{"compound": "Ag3Ga2Sc2", "space_group": "C2/m", "system": "silicon at the gallium position (Si_Ga), 1 in 8", "method": "DFT (PBEsol)", "density of states within about 0.4 eV of the Fermi energy [states/eV per atom]": 0.528}
{"compound": "Mg3Pd", "space_group": "P63cm", "system": "neutral O interstitial, 24-atom cell", "method": "DFT-LDA", "density of states within about 0.4 eV of the Fermi energy [states/eV per atom]": 0.379}
{"compound": "GeSc4Se3", "space_group": "I4/mmm", "system": "neutral selenium vacancy (V_Se) (site 1 of 2), 32-atom cell", "method": "vdW-DF-C09", "density of states within about 0.4 eV of the Fermi energy [states/eV per atom]": 0.447}
{"compound": "Co3Ir3Mo2", "space_group": "Pm", "method": "optPBE-vdW", "density of states within about 0.4 eV of the Fermi energy [states/eV per atom]": 0.877, "spin polarization P close to the Fermi level [%]": 3.50, "largest local spin magnetic moment μ_spin [Bohr magnetons]": 0.737}
{"compound": "CrTa2", "space_group": "I4/mmm", "method": "DFT (PBEsol)", "density of states within about 0.4 eV of the Fermi energy [states/eV per atom]": 1.108}
{"compound": "AgCu2S4Ti", "space_group": "I-42m", "system": "antimony at the sulfur position (Sb_S), 1 in 16", "method": "r²SCAN+rVV10+SOC", "density of states within about 0.4 eV of the Fermi energy [states/eV per atom]": 0.558}
{"compound": "AuCuRh2Sc4", "space_group": "R-3m", "method": "HISS", "density of states within about 0.4 eV of the Fermi energy [states/eV per atom]": 0.421}
{"compound": "Cu2In", "space_group": "Fd-3m", "system": "neutral boron interstitial (B_i), 24-atom cell", "method": "HSE12s", "density of states within about 0.4 eV of the Fermi energy [states/eV per atom]": 0.173}
{"compound": "CoGe4Ni3Pd4", "space_group": "I-42m", "method": "MS-PBEl", "density of states within about 0.4 eV of the Fermi energy [states/eV per atom]": 0.280}
{"compound": "CuGaZr4", "space_group": "I422", "method": "DFT (PBEsol)", "density of states within about 0.4 eV of the Fermi energy [states/eV per atom]": 1.040}
{"compound": "Co2Ge2ScZn", "space_group": "P-3m1", "system": "gallium at the zinc position (Ga_Zn), 1 in 6", "method": "DFT (PBEsol)", "density of states within about 0.4 eV of the Fermi energy [states/eV per atom]": 0.653}
{"compound": "cobalt(II) selenide", "space_group": "R3m", "system": "bismuth at the selenium position (Bi_Se), 1 in 15", "method": "HSE12", "density of states within about 0.4 eV of the Fermi energy [states/eV per atom]": 0.265}
{"compound": "O8Rb", "space_group": "C2/m", "system": "neutral oxygen vacancy (V_O) (3-fold site), 36-atom cell", "method": "r²SCAN-L", "remark": "doubtful: the average over energy may be far from the value at the Fermi level itself, and can even change the other way", "density of states within about 0.4 eV of the Fermi energy [states/eV per atom]": 0.423}
{"compound": "As2GeHf6", "space_group": "P31m", "method": "mBEEF", "density of states within about 0.4 eV of the Fermi energy [states/eV per atom]": 0.445}
{"compound": "AlCo2Ta", "space_group": "Fm-3m", "system": "tin at the aluminum position (Sn_Al), 1 in 8", "method": "hybrid DFT (HSE06)", "density of states within about 0.4 eV of the Fermi energy [states/eV per atom]": 0.152, "spin polarization P close to the Fermi level [%]": 60.85, "net spin magnetisation per cell [Bohr magnetons]": 17, "largest local spin magnetic moment μ_spin [Bohr magnetons]": 1.424}
{"compound": "AlHfPtRh", "space_group": "I-4m2", "system": "silicon at the aluminum position (Si_Al), 1 in 8", "method": "OFR2", "density of states within about 0.4 eV of the Fermi energy [states/eV per atom]": 0.459}
{"compound": "Ir5P2Y2", "space_group": "P4/mmm", "system": "neutral phosphorus interstitial (P_i), 36-atom cell", "method": "DFT (r2SCAN)", "density of states within about 0.4 eV of the Fermi energy [states/eV per atom]": 0.275}
{"compound": "MgCr4S8", "space_group": "R-3m", "system": "Fe substituting for Cr (site 2 of 2), 1 in 8", "method": "r²SCAN+rVV10", "density of states within about 0.4 eV of the Fermi energy [states/eV per atom]": 0.415, "spin polarization P close to the Fermi level [%]": 63.44, "net spin magnetisation per cell [Bohr magnetons]": 20.1, "largest local spin magnetic moment μ_spin [Bohr magnetons]": 2.792}
{"compound": "Al5Co4Pt", "space_group": "P4/mmm", "method": "hybrid DFT (HSE06)", "density of states within about 0.4 eV of the Fermi energy [states/eV per atom]": 0.164}
{"compound": "Al4C4Nb7Ti", "space_group": "P3m1", "method": "HISS", "density of states within about 0.4 eV of the Fermi energy [states/eV per atom]": 0.293}
{"compound": "zirconium monosulfide", "space_group": "P4/nmm", "system": "silver at the zirconium position (Ag_Zr), 1 in 16", "method": "hybrid DFT (HSE06)", "density of states within about 0.4 eV of the Fermi energy [states/eV per atom]": 0.437}
{"compound": "Cu3Au-type Pt3Ti", "system": "yttrium at the titanium position (Y_Ti), 1 in 8", "method": "hybrid DFT (HSE06)", "density of states within about 0.4 eV of the Fermi energy [states/eV per atom]": 0.208}
{"compound": "CS3Te3Y8", "space_group": "R-3m", "system": "neutral yttrium vacancy (V_Y) (3-fold site), 30-atom cell", "method": "hybrid DFT (HSE06)", "density of states within about 0.4 eV of the Fermi energy [states/eV per atom]": 0.440}
{"compound": "As4CaIr4La", "space_group": "P4/mmm", "method": "DFT (PBEsol)", "density of states within about 0.4 eV of the Fermi energy [states/eV per atom]": 0.494}
{"compound": "In3S4", "space_group": "P-1", "system": "selenium at the sulfur position (Se_S) (5-fold site), 1 in 20", "method": "BEEF-vdW", "remark": "doubtful: the cells may differ in a second way, such as a distortion that only some of them made, so their differences needn't come from the stated change", "density of states within about 0.4 eV of the Fermi energy [states/eV per atom]": 0.203}
{"compound": "B2Ta3", "space_group": "P4/mbm", "system": "hafnium at the tantalum position (Hf_Ta) (12-fold site), 1 in 24", "method": "r²SCAN+SOC", "remark": "doubtful: the average over energy may be far from the value at the Fermi level itself, and can even change the other way", "density of states within about 0.4 eV of the Fermi energy [states/eV per atom]": 0.296}
{"compound": "Ba3NbO9TaTi", "space_group": "P3m1", "method": "SG4", "density of states within about 0.4 eV of the Fermi energy [states/eV per atom]": 0.233, "mixing enthalpy with respect to P-3m1 Ba3Ta2TiO9 and P-3m1 Ba3Nb2TiO9 [meV/atom]": -2.425}
{"compound": "LaSSeY", "space_group": "R3m", "method": "hybrid DFT (HSE06)", "density of states within about 0.4 eV of the Fermi energy [states/eV per atom]": 0.348}
{"compound": "TaIrCo6", "space_group": "P4/mmm", "system": "neutral Co vacancy (next to 8 Co and 4 Ir), 32-atom cell", "method": "r²SCAN+rVV10", "density of states within about 0.4 eV of the Fermi energy [states/eV per atom]": 0.858, "spin polarization P close to the Fermi level [%]": -50.29, "net spin magnetisation per cell [Bohr magnetons]": 35.09, "largest local spin magnetic moment μ_spin [Bohr magnetons]": 1.884}
{"compound": "V3W5", "space_group": "P4/mmm", "system": "neutral vanadium-on-tungsten antisite defect (next to 5 V and 9 W), 32-atom cell", "method": "DFT (PBEsol)", "density of states within about 0.4 eV of the Fermi energy [states/eV per atom]": 0.661}
{"compound": "La2Pd9Zr", "space_group": "P4/mmm", "method": "vdW-DF-cx", "density of states within about 0.4 eV of the Fermi energy [states/eV per atom]": 0.220}
{"compound": "La4S3Se", "space_group": "Pm-3m", "method": "r²SCAN+D3(BJ)-ATM", "density of states within about 0.4 eV of the Fermi energy [states/eV per atom]": 0.504, "mixing enthalpy with respect to Fm-3m LaS and Fm-3m LaSe [meV/atom]": 15.41}